Calculated properties

Pm-3m NiAl(110) on top of P6/mmm ThNi2(10-10)
functional: r2SCAN+rVV10
work of separation: 3.93 J/m²
shortest distance across: 2.35 Å
contact potential: 0.20 eV

FeCo2Ga/diamond(110) Schottky contact
functional: r2SCAN
interface energy: 5.54 J/m²

F as an interstitial at the interface of TiN(111) on 4H-SiC(0001), 3.05×10¹⁴ per cm²
functional: HSE06
remark: an idealized interface; the same calculation in r2SCAN failed its lab check on Si and Ge
shift of the electron barrier (doped less clean): 0.53 eV

1L-HfS2/1L-HfSe2
functional: HSE06 with r2SCAN's spin-orbit shift
computed lower sheet's gap: 1.132 eV
computed upper sheet's gap: 2.007 eV

Sr0.5Pb0.5TiO3/KNb0.25Sb0.75O3 on PbTiO3(001)
functional: a dielectric-dependent hybrid + SOC
remark: this method failed a lab check: barrier for electrons
electron barrier from the first layer into the second: -0.861 eV

SiO2/4H-SiC(0001) interface with Al on the Si site, 1.74×10¹⁴ atoms/cm²
functional: r2SCAN
remark: an idealized interface; this method failed its lab check
segregation energy (from the interior of 4H-SiC): -0.51 eV

Pm-3m TbMg(100) on top of Pbam PbZrO3(001)
functional: r2SCAN+rVV10
remark: this method failed a lab check: work of separation
work of separation: 2.04 J/m²

junction between GaAs0.5P0.5 and AlAs0.875Sb0.125 on GaAs0.875P0.125(001)
functional: HSE06 + SOC
electron barrier from the first layer into the second: -0.316 eV
hole barrier from the first layer into the second: 0.087 eV
computed first layer's gap: 1.809 eV
computed second layer's gap: 1.580 eV

Pn-3m SiC2N4(111) on top of Pnma SrCaSi(001)
functional: r2SCAN+rVV10 with HSE06 band edges
valence offset (film less substrate): -3.80 eV
conduction offset (film less substrate): 0.92 eV

Pnma Ca2GeO4(010) on top of R-3m CaCN2(01-12)
functional: r2SCAN+rVV10
work of separation: 0.97 J/m²
shortest distance across: 2.23 Å
interface dipole: -0.79 eV

junction between Si0.34375Ge0.65625 and Si0.4375Ge0.5Sn0.0625 on Ge(001)
functional: HSE06 + SOC
electron barrier from the first layer into the second: 0.006 eV
hole barrier from the first layer into the second: 0.028 eV
computed first layer's gap: 0.737 eV
computed second layer's gap: 0.772 eV

Al(111)/NaCl(001)
functional: r2SCAN+rVV10 with HSE06 band edges
electron barrier: 2.92 eV

W(110)/Ta2O5(110)
functional: r2SCAN+rVV10 with HSE06 band edges
electron barrier: 1.06 eV
observed: W on Ta2O5: Schottky barrier for electrons 1.32 eV (film, assuming effective mass 0.5 m0, Fowler-Nordheim tunneling)

Pnma PdSi(011) on top of Pbcn Rh2O3(010)
functional: r2SCAN+rVV10
shortest distance across: 1.69 Å
interface dipole: -0.75 eV

P-6m2 InSe(0001) with a Cmcm SrSn(010) overlayer
functional: r2SCAN+rVV10 with HSE06 band edges
remark: this method failed a lab check: a barrier's change between two metals on one substrate
electron barrier: -0.27 eV
hole barrier: 1.37 eV

I-42d ZnSnP2(100) on top of Cmce Bi2TeO6(010)
functional: r2SCAN+rVV10 with HSE06 band edges
valence offset (film less substrate): 2.42 eV
conduction offset (film less substrate): 1.17 eV